First-principles data

* β-Si3N4(0001) covered with NH2 (6.0 nm⁻²) and NH (6.0 nm⁻²), band of the antisymmetric N-H stretch of hydrogen-bonded NH2 bonded to Si (one mode per cell) at the reacting site after the step Ru(chd)(CO)3 → Ru(chd)(CO)2* + CO (chd = 1,3-cyclohexadiene), 1.5 nm² cell: rev-vdW-DF2 (remark: not checked against measurements; the product may have lower forms) IR intensity per cell with the field normal to the surface 32 km/mol
* aqueous cleavage of the Sn-O bond of Sn(CH3)(OH)2-OSn(OH)2CH3 (a cluster model of a tin-oxo resist) by water, 3 further explicit waters, in pure water, hydrolysis: ωB97M-V/SMD//B3LYP-D4 (remark: this method missed its lab check; the metal has fewer neighbors than in many solids, so may react far more easily than its film; the metal may hold too few waters; ωB97M-V's barriers on metals are below measured ones; forms with a further bridge, which can be much lower, were left out) ΔG‡(25 °C, largest rise from reactants or any earlier minimum) 19.7 kJ mol⁻¹, log₁₀(k_TST/s⁻¹) per bond (pure H₂O, 25 °C) 9.4
* amorphous In-Ga-Zn oxide (In:Ga:Zn = 4:2:3), interstitial H (charge -1): r²SCAN (remark: not checked against measurements; a learned potential made the glass; without the cell's charged background, about 0.2 eV higher per unit of positive charge; with the core hole its sign may differ; some sites include a lasting rearrangement of the glass; most sites probably have a lower form) initial-state O 1s binding energy shift (averaged over O atoms within 4 Å of the defect, relative to the same atoms in the defect-free structure, mean of 24 sites) -0.13 eV, initial-state ΔE_B(O 1s) (mean for the defect's O neighbors within 4 Å, referenced to the same atoms in the defect-free cell, lowest of 24 sites) -0.26 eV, initial-state ΔE_B(O 1s) (mean for the defect's O neighbors within 4 Å, referenced to the same atoms in the defect-free cell, highest of 24 sites) 0.07 eV
* gaseous AsH2(OtBu), name: (tert-butoxy)arsine: binary-encounter-Bethe (BEB) theory on G0W0 levels//ωB97X-D3(BJ) (remark: not checked against measurements) total electron-impact ionization cross section at 10 eV 0.0166 Å², total electron-impact ionization cross section at 12 eV 0.580 Å², total electron-impact ionization cross section at 15 eV 2.35 Å², total electron-impact ionization cross section at 20 eV 6.44 Å², total electron-impact ionization cross section at 30 eV 12.4 Å², total electron-impact ionization cross section at 50 eV 17.1 Å²
* reactant complex for gas-phase abstraction from Ta(CH3)3Cl2 by CH3 to give Ta(CH3)3Cl and CH3Cl, doublet: ωB97X-D3(BJ) entropy relative to the separated reactants at 298 K and 1 bar -124.3 J/(mol K), length of the additional Ta-C bond between the two reactants 3.05 angstrom, Mayer bond index of the additional Ta–C bond joining the two reactants 0.24, Hirshfeld charge of the first reactant fragment -0.10 e, net unpaired spin population on the atoms from the first reactant 0.14
* solid Os(C8H10O)(acac)2 (C8H10O has SMILES C1=CC2CC=CC(C1)O2), molecular crystal, space group P-1, 2 formula units per primitive cell, hypothetical packing copied from the Ru analogue: rev-vdW-DF2 average length of the Os–O bonds 2.092 angstrom, average length of the Os–C bonds 2.166 angstrom, minimum intermolecular C–H distance 2.69 angstrom, shortest intermolecular H···H distance 2.17 angstrom, minimum intermolecular O–H distance 2.50 angstrom
* clean Mo(100) surface after addition of 10.1 N/nm², recoil ejection of N from the surface, kick along the outward normal to the N atom, which has 5 N-Mo bonds to the surface and is outermost, 0.79 nm² cell at 0 K: r²SCAN molecular dynamics (remark: not checked against measurements) estimated asymptotic outward kinetic energy of N for an initial recoil energy of 7.976 eV 0.04 eV, estimated asymptotic outward kinetic energy of N for an initial recoil energy of 10.61 eV 3.00 eV
* hydrogen loss from adsorbed N2H4 (N2H4* → NH2NH* + H*) on the Rh(211) slab carrying 1.7 preadsorbed C5H4Me groups per nm², 1.78 nm² cell: harmonic transition-state theory on r²SCAN+rVV10//rev-vdW-DF2 (remark: the same calculation in rev-vdW-DF2 missed its lab check on clean surfaces' barriers; the layer has a lower arrangement that the search missed; any barrier to entering the layer is left out; the slab's lower magnetic state isn't used) log10 of the reactive sticking coefficient at 300 °C, neglecting site blocking by the layer 0.0
* hydroxylated α-cristobalite SiO2(101) (single silanols, 4.9 OH/nm²), band of the O-H stretch of weakly hydrogen-bonded OH bonded to Si (the higher in wavenumber of 2 such; 2 modes per cell) at the reacting site before the step O-H* + Hf(MeCp)2Me(OMe) → O-Hf(MeCp)2Me* + MeOH, 1.6 nm² cell: r²SCAN+rVV10 (remark: such values missed their lab check in r2SCAN+rVV10; rough for a hydrogen-bonded group) anharmonic wavenumber estimated from a Morse potential 3582 cm-1
* Ge on Ta's site in amorphous Ta50N32O18, mean over sites: r²SCAN (remark: not checked against measurements; a learned potential made the glass; some hops end in hardly any well; sites were chosen for an easy hop of the host's atom) migration barrier into a neighboring Ta vacancy 2.04 eV
* the reaction NbCl5* → NbCl4* + Cl* on Si-terminated NbSi2(10-12) precovered with 16.9 Nb per nm², 1.53 nm² cell: rev-vdW-DF2 (remark: this method missed its lab check on clean surfaces' barriers; the surface itself rearranges; the layer rearranges into a lower form than its reference; an adsorbed state may be short-lived; it may split as it lands; counts from the reactant's rearranged layer; the top may be too high, as its layer is in a higher form than the reactant's; the layer is metastable; only an estimate, as no saddle converged) intrinsic activation energy of the surface step, from the adsorbed reactant 0.04 eV
* cubic Y2O3 in Ia-3, #206, Al_Y–F_O center, charge -1, on the Y site with 6 O at 2.25 to 2.33 Å, atom: Al with 3 O at 1.82 to 1.86 Å and 3 Y at 2.96 to 3.02 Å, part of the defect: r²SCAN ground-state partial charge on aluminum from Bader analysis 1.39 e